DFT results

Q: What does HISS give for N on O's site in amorphous In-Zn oxide (In:Zn = 2:1) (at an O site originally bonded to In at 2.10 Å, In at 2.18 Å, In at 2.26 Å, In at 2.26 Å, Fermi level at the conduction band minimum, against ½N2 and ½O2) (remark: a learned potential made the glass; not checked against measurements, and a related check on crystals missed; a single hole may be bound too weakly; one site in one model)?
A: The E^f (q = 0) is 5.03 eV.

Task: estimate the r²SCAN+rVV10//rev-vdW-DF2 result for CC(C)O adsorbed on the Mo(110) surface (remark: the same calculation in rev-vdW-DF2 missed its lab check; some starts fell apart, so it may be short-lived).
Answer: E_f [CH₄(g)/H₂O(g)/H₂(g) reference] 3.90 eV

Task: estimate the RPBE//rev-vdW-DF2 result for Ru(CH3C(CH2)CC(CH2)CH3)(EtCp) adsorbed on Ru(10-11) (remark: the same calculation in rev-vdW-DF2 missed its lab check; some starts fell apart, so it may be short-lived).
Answer: formation energy w.r.t. Ru(s) + CH₄(g) + H₂(g) 15.08 eV

Task: estimate the DD-PBE0 result for low-density amorphous InGaZnO₄ (5.53 g/cm³) containing one interstitial O₂ molecule (site: beside a void, form at q = 0: triplet O₂, metal bonds: none on either O, E_C − E_F = 0 eV, reference: O₂(g)) (remark: a learned potential made the glass; not checked against measurements, and a related check on crystals missed; without dispersion; one site in one model).
Answer: E^f (q = 0) 0.03 eV

Task: estimate the optB88-vdW//rev-vdW-DF2 result for SiClI/δ-Ni₂Si(100) (Ni-terminated, axes b < a < c) (remark: the same calculation in rev-vdW-DF2 missed its lab check; an adsorbate has partly split).
Answer: energy of formation from HCl(g), SiH₄(g), HI(g) and H₂(g) -3.38 eV

Task: estimate the rev-vdW-DF2 result for B_ad on Rh(211) (remark: this method missed its lab check).
Answer: formation energy relative to BH₃(g) and H₂(g) -2.14 eV

Q: What does HSE06 (relaxed in HSE06) give for F on O's site in amorphous In-Ga-Zn oxide (In:Ga:Zn = 2:1:1) (at an O site originally bonded to Zn at 1.99 Å, Zn at 2.02 Å, In at 2.15 Å, In at 2.17 Å, Fermi level at the conduction band minimum, against ½F2 and ½O2) (remark: a learned potential made the glass; not checked against measurements; one site in one model)?
A: The E^f (q = +1) is -0.76 eV.

Task: estimate the RPBE//rev-vdW-DF2 result for SiH₃SiHSiH₃ adsorbed at the Si-terminated (011) face of MnP-structured RhSi, with axes b < a < c (remark: the same calculation in rev-vdW-DF2 missed its lab check; an adsorbate has partly split).
Answer: formation energy relative to SiH₄(g) and H₂(g) -0.58 eV

Q: What does rev-vdW-DF2 give for the CHCHCHCC/NiSi(111) adsorption system (Ni/Si-terminated, precovered with 13.0 Si atoms nm⁻²) (surface cell area 1.16 nm²) (remark: this method missed its lab check on clean surfaces)?
A: The formation energy relative to CH₄(g) and H₂(g) is 6.55 eV and the change in adsorption energy relative to the clean surface (positive = weaker binding) is 0.52 eV.

Task: estimate the RPBE on r²SCAN geometries result for a neutral Si vacancy in CoSi2 in Fm-3m (rich limits set by the pure elements or spontaneous vacancies, ignoring other compounds) (remark: not checked against measurements).
Answer: formation energy in the Co-rich limit 1.38 eV and formation energy in the Si-rich limit 2.00 eV

Q: What does DD-PBE0 give for O_i in a-Ga-Zn-O (Ga:Zn = 5:1) (at a site where it rests at charge 0 as a peroxide ion, with O bonded to Ga at 1.94 Å, Ga at 2.27 Å, and O bonded to Ga at 1.92 Å, Zn at 2.25 Å, Ga at 2.32 Å, Fermi level at the conduction band minimum, against ½O2) (remark: a learned potential made the glass; not checked against measurements, and a related check on crystals missed; a single hole may be bound too weakly; one site in one model)?
A: The E^f (q = -1) is -1.08 eV.

Task: estimate the rev-vdW-DF2 result for Ru(OH) adsorbed on Al-terminated RuAl(100) (remark: this method missed its lab check).
Answer: formation energy w.r.t. Ru(s) + H₂O(g) + H₂(g) 0.63 eV

Task: estimate the optB88-vdW//rev-vdW-DF2 result for adsorbed OH on Al/Sc-terminated Al₃Sc(111) (remark: the same calculation in rev-vdW-DF2 missed its lab check).
Answer: formation energy relative to H₂O(g) and H₂(g) -1.59 eV

Task: estimate the RPBE//rev-vdW-DF2 result for C₂H₅ on β-Mo₂N(001) with both Mo and N atoms in the terminating layer (remark: the same calculation in rev-vdW-DF2 missed its lab check).
Answer: formation energy relative to CH₄(g) and H₂(g) 1.60 eV

Task: estimate the RPBE//rev-vdW-DF2 result for Al(CH3CH(CH2)CH3) adsorbed on Al/Rh-terminated RhAl(110) (remark: the same calculation in rev-vdW-DF2 missed its lab check).
Answer: formation energy w.r.t. Al(s) + CH₄(g) + H₂(g) 1.92 eV

Task: estimate the HISS result for an N vacancy near the interface of pseudomorphic Al0.25Ga0.75N on GaN(0001) (1.6 Å into the GaN from interface 1, the Ga face, (0001), of GaN against Al0.25Ga0.75N, at a site bonded to 4 Ga, Fermi level at the VBM of GaN, against N2 molecules) (remark: one site in one model; not checked against measurements).
Answer: defect formation energy E_f for q = +3 -0.68 eV, defect formation energy E_f for q = +2 0.23 eV, defect formation energy E_f for q = +1 1.09 eV, defect formation energy E_f for q = 0 4.68 eV and defect formation energy E_f for q = -1 8.34 eV

Task: estimate the RPBE//rev-vdW-DF2 result for CH₃N(C)CHCH(O)N(CH₃)CH₃ adsorbed on the Co(0001) surface (remark: the same calculation in rev-vdW-DF2 missed its lab check).
Answer: energy of formation from CH₄(g), NH₃(g), H₂O(g) and H₂(g) 10.16 eV

Task: estimate the rev-vdW-DF2 result for SiF₃ on Ir(211) with 16.4 preadsorbed Si atoms per nm² (surface cell area 1.09 nm²) (remark: this method missed its lab check on clean surfaces; the surface itself rearranges; the layer rearranges into a lower form than its reference; the layer is metastable).
Answer: E_f [HF(g)/SiH₄(g)/H₂(g) reference] -4.67 eV and change in adsorption energy relative to the clean surface (positive = weaker binding) 0.57 eV

Task: estimate the r2SCAN result for one N atom replacing one O atom in amorphous In-Zn oxide (In:Zn atomic ratio 1:5) (O site with original O–Zn bond lengths of 1.96, 1.99, 2.01 and 2.09 Å, E_F at the CBM, referenced to ½N₂ and ½O₂) (remark: a learned potential made the glass; not checked against measurements, and a related check on crystals missed; one site in one model).
Answer: E^f (q = +1) 4.77 eV and E^f (q = -1) 4.12 eV

Q: What does r²SCAN+rVV10//rev-vdW-DF2 give for SiI/C54-TiSi₂(111) (Si-terminated) (remark: the same calculation in rev-vdW-DF2 missed its lab check)?
A: The E_f [SiH₄(g)/HI(g)/H₂(g) reference] is -1.01 eV.

Q: What does RPBE//rev-vdW-DF2 give for MoH₂ on Si-terminated tetragonal MoSi₂(112) (remark: the same calculation in rev-vdW-DF2 missed its lab check)?
A: The formation energy referenced to solid molybdenum and H₂ gas is -0.17 eV.

Q: What does HSE06 give for Cl_i in a-In-Ga-O (In:Ga = 2:1) (at a site where it rests at charge -1 as a chloride ion, with Cl bonded to Ga at 2.51 Å, Fermi level at the conduction band minimum, against ½Cl2) (remark: a learned potential made the glass; not checked against measurements; one site in one model)?
A: The E^f (q = -1) is -0.07 eV.

Task: estimate the r2SCAN result for one N atom replacing one O atom in amorphous Ga-Zn oxide (Ga:Zn atomic ratio 2:1) (O site, originally CN = 3 with r(O–Ga) = 1.87, 1.90, 1.94 Å, E_C − E_F = 0, w.r.t. ½N₂ and ½O₂) (remark: a learned potential made the glass; not checked against measurements, and a related check on crystals missed; a single hole may be bound too weakly; one site in one model).
Answer: E^f (q = 0) 4.24 eV

Task: estimate the RPBE//rev-vdW-DF2 result for adsorbed CH₃CH(CH)CH₃ on Al/Ni-terminated NiAl(110) (remark: the same calculation in rev-vdW-DF2 missed its lab check).
Answer: formation energy relative to CH₄(g) and H₂(g) 4.47 eV

Q: What does optB88-vdW//rev-vdW-DF2 give for Al(iPr-amd) adsorbed on Cu(111) (iPr-amd: N,N'-diisopropylacetamidinate) (remark: the same calculation in rev-vdW-DF2 missed its lab check)?
A: The reaction energy to form it from solid aluminum and gaseous CH₄, NH₃ and H₂ is 4.11 eV.

Task: estimate the RPBE//rev-vdW-DF2 result for BN adsorbed on Al/Co-terminated CoAl(110) (remark: the same calculation in rev-vdW-DF2 missed its lab check).
Answer: E_f [BH₃(g)/NH₃(g)/H₂(g) reference] -0.44 eV

Task: estimate the HSE06 result for interstitial F in amorphous In-Ga-Zn oxide (In:Ga:Zn = 1:2:1) (at a site where it rests at charge -1 as a fluoride ion, with F bonded to Ga at 1.97 Å, Zn at 2.11 Å, In at 2.45 Å, Fermi level at the conduction band minimum, against ½F2) (remark: a learned potential made the glass; not checked against measurements; one site in one model).
Answer: E^f (q = -1) -2.93 eV

Q: What does r2SCAN give for interstitial H near the a-Al₂O₃/a-InGa₃Zn₂O₈ interface (0.1 Å inside a-InGa₃Zn₂O₈ from interface 2, coordinated by 1 O (q = +1) or by 1 Ga and 1 In (q = -1), E_F = E_V of a-InGa₃Zn₂O₈, H₂ molecule reference) (remark: one site in one model; includes a wider rearrangement of the stack; not checked against measurements)?
A: The defect formation energy E_f for q = +1 is -2.53 eV.

Task: estimate the DD-PBE0 result for one N atom replacing one O atom in amorphous In-Ga-Zn oxide (In:Ga:Zn atomic ratio 3:2:1) (original O coordination: 1 Ga at 1.91 Å, 2 In at 2.17 and 2.21 Å, 1 Zn at 2.24 Å, electron chemical potential at the CBM, referred to half a molecule each of N₂ and O₂) (remark: a learned potential made the glass; not checked against measurements, and a related check on crystals missed; a single hole may be bound too weakly; one site in one model).
Answer: E^f (q = 0) 4.71 eV

Q: What does r²SCAN+rVV10//rev-vdW-DF2 give for SiF adspecies on the Si termination of Mo₅Si₃(110) (remark: the same calculation in rev-vdW-DF2 missed its lab check)?
A: The E_f [HF(g)/SiH₄(g)/H₂(g) reference] is -1.69 eV.

Task: estimate the HSE06 result for an interstitial N₂ molecule in 2:2:1 amorphous In-Ga-Zn oxide (ratio In:Ga:Zn) (vs. gas-phase N₂, Fermi level set to the CB edge, site by a void, relaxed structure for q = 0: N₂ molecule, zero metal coordination on each N) (remark: a learned potential made the glass; not checked against measurements; without dispersion; one site in one model).
Answer: E^f (q = 0) 1.41 eV

Task: estimate the RPBE//rev-vdW-DF2 result for CHCHCHCHCHC on the Ru/Si-terminated CsCl-type RuSi(110) surface (remark: the same calculation in rev-vdW-DF2 missed its lab check).
Answer: formation energy relative to CH₄(g) and H₂(g) 9.41 eV